formula  system  theory  remark  result
WF6 on an initially clean (111) surface of Cu2O  molecular adsorbate, areal density 0.81 nm⁻²  ωB97M-V//r2SCAN+rVV10  not checked against measurements  E_ads (negative for stable adsorption) -1.40 eV
Ni(CO)4 on an initially clean (110) surface of NiAl  molecular adsorbate, areal density 1.08 nm⁻²  vdW-DF2  the same calculation in r2SCAN+rVV10 missed its lab check; partly dissociated, with a bond stretched by over 18%; at best metastable, as a reacted form is lower in r2SCAN+rVV10  E_ads (negative for stable adsorption) -0.46 eV
Al(CH3)2Br on the Al/Sc-terminated (111) surface of Al3Sc  -  RPBE//rev-vdW-DF2  the same calculation in rev-vdW-DF2 missed its lab check; some starts fell apart, so it may be short-lived  adsorption energy (negative values indicate binding) -0.60 eV; ΔE_form (ref. Al(s), HBr(g), CH4(g), H2(g)) -0.36 eV
RuO4(ads) on surface-fluorinated wurtzite-structure ZnO(10-10) with 11.9 F per 100 Å²  molecular adsorbate, areal density 0.75 nm⁻²  ωB97M-V//r2SCAN+rVV10  not checked against measurements; the surface is metastable, as it has a lower form  E_ads (negative for stable adsorption) -0.39 eV
CH3Cl adsorbed on Si-terminated TiSi(210) (axes b < c < a)  -  r2SCAN+rVV10//rev-vdW-DF2  the same calculation in rev-vdW-DF2 missed its lab check  adsorption energy (negative values indicate binding) -0.77 eV; E_form (ref. CH4(g), HCl(g), H2(g)) 0.17 eV
SiH2(NHtBu)2 adsorbed on bare anatase TiO2(101)  molecular adsorbate, areal density 0.52 nm⁻²  HSE06-D3//r2SCAN+rVV10  not checked against measurements; at best metastable, as a reacted form is lower in r2SCAN+rVV10  E_ads (negative for stable adsorption) -1.74 eV
CH3CH2CH2CH3/Mo(110)  -  r2SCAN+rVV10//rev-vdW-DF2  the same calculation in rev-vdW-DF2 missed its lab check  adsorption energy (negative values indicate binding) -0.59 eV; reaction energy of formation from gaseous CH4 and gaseous H2 1.62 eV
Ga(NMe2)3 adsorbed on bare amorphous InGaZnO4  molecular adsorbate, areal density 0.86 nm⁻²  RPBE-D3//r2SCAN+rVV10  not checked against measurements; the gap nearly closes, so it's sensitive to the cell and method; one small patch, and a learned potential made the glass; counts from the monomer, though the vapour can be largely dimers; a bond of the surface opens  E_ads (negative for stable adsorption) -3.57 eV
EtCOOH adsorbed on amorphous HfO2 with 6.7 OH per nm²  coverage 0.84 per nm², intact  RPBE-D3//r2SCAN+rVV10  not checked against measurements; one small patch, and a learned potential made the glass  E_ads (negative for stable adsorption) -1.16 eV
SiH2(NEt2)2 adsorbed on TiN(111), with a full layer of NH in the places of the next N  molecular adsorbate, areal density 0.68 nm⁻²  rev-vdW-DF2  not checked against measurements; an idealized termination  E_ads (negative for stable adsorption) -0.66 eV
Mo(CO)6 on Si(111) whose top Si atoms each carry one CH3  molecular adsorbate, areal density 0.87 nm⁻²  r2SCAN+rVV10  not checked against measurements  E_ads (negative for stable adsorption) -0.34 eV
RuO4/Ru(0001)  -  optB88-vdW//rev-vdW-DF2  the same calculation in rev-vdW-DF2 missed its lab check; some starts fell apart, so it may be short-lived  adsorption energy (negative values indicate binding) -4.70 eV; formation energy referenced to solid Ru and gas-phase H2O and H2 1.39 eV
H2S on an isolated monolayer of WS2  molecular adsorbate, areal density 0.72 nm⁻²  rev-vdW-DF2//r2SCAN+rVV10  not checked against measurements  E_ads (negative for stable adsorption) -0.17 eV
Ti(NMe2)4 adsorbed on bare RuAl(110)  molecular adsorbate, areal density 1.00 nm⁻²  rev-vdW-DF2  the same calculation in r2SCAN+rVV10 missed its lab check  E_ads (negative for stable adsorption) -2.54 eV
dicobalt hexacarbonyl tert-butylacetylene adsorbed on fluorinated α-Al2O3(0001), with 15.3 bridging F per nm²  molecular adsorbate, areal density 0.73 nm⁻²  r2SCAN+rVV10  not checked against measurements  E_ads (negative for stable adsorption) -0.70 eV
CH3OH adsorbed on the Si-terminated CoSi2(111) surface  -  rev-vdW-DF2  this method missed its lab check  adsorption energy (negative values indicate binding) -0.56 eV; E_form (ref. CH4(g), H2O(g), H2(g)) 0.62 eV